Crystal, Space group, Case, observed, Functional, Calculated minimum direct band gap [eV]
GaInO₄Zn, R3m, "+1.5% uniaxial deformation along [1-100], cell otherwise fixed", unstrained GaInO4Zn (R-3m): band gap 3.5 eV (single crystal), DD-r2SCANH+SOC, 3.915